{"formula": "NbRu3", "sg": "#139", "xc": "DFT (r2SCAN)", "formation energy [eV/atom]": -0.09}
{"formula": "Ag2ZnSiSe4", "sg": "#7", "xc": "PET-OMAD-S (machine-learned potential)", "formation energy [eV/atom]": -0.35}
{"formula": "YTiNi4Ga2", "sg": "#187", "xc": "DFT (PBEsol)", "formation energy [eV/atom]": -0.54}
{"formula": "Sc6BiAs2Se3", "sg": "C2/m", "xc": "PET-OMat-S (machine-learned potential)", "formation energy [eV/atom]": -1.36}
{"formula": "HfMo3N4", "sg": "#221", "xc": "PET-OMat-S (machine-learned potential)", "formation energy [eV/atom]": -0.56}
{"formula": "BaZrN2", "sg": "#122", "xc": "DFT (PBEsol)", "formation energy [eV/atom]": -1.34}
{"formula": "In2Ga2AlP5", "sg": "#44", "xc": "DFT (PBEsol)", "formation energy [eV/atom]": -0.35}
{"formula": "Y2NO", "sg": "#166", "xc": "RPA@r2SCAN", "formation energy [eV/atom]": -2.57}
{"formula": "TaW2MoP4", "sg": "#156", "xc": "mBEEF", "formation energy [eV/atom]": -0.50}
{"formula": "AgCdICl2", "sg": "#8", "xc": "PET-OMAD-S (machine-learned potential)", "formation energy [eV/atom]": -0.73}
{"formula": "Y3IrNi2", "sg": "P4/mmm", "xc": "BEEF-vdW", "formation energy [eV/atom]": -0.57}
{"formula": "Cs3AsS3", "sg": "#160", "xc": "PET-MAD-S 1.6+D3(BJ) (machine-learned potential)", "formation energy [eV/atom]": -1.16}